Compound & Symmetry & Case & Method & Energy in PBE above the lower structure in its try's report [meV per atom] \\
\hline
Sr(OH)$_{2}$·H$_{2}$O & Pm, No. 6 & compare: structure & PBE against the same structure & 20 \\
B2O3 & Fdd2 & compare: structure & PBE against the same structure & 4 \\
AlNaS$_{2}$ & R$\bar{3}$m, No. 166 & compare: structure & PBE against the same structure & 44 \\
CdCsAs & P6$_{3}$/mmc, No. 194 & compare: structure & PBE against the same structure & 8 \\